compound & symmetry & functional & net magnetic moment [μB per atom] \\
\hline
FeCo$_{2}$Al$_{3}$ & P4/mmm, #123 & r²SCAN & 0.0 \\